Compound  Symmetry  Method  Largest atom-resolved magnetic moment [μB]  Saturation magnetization [T]  abs(P(EF)) [%]
cubic S15SbZn16  I-43m, No. 217  r²SCAN  0.16  0.02  85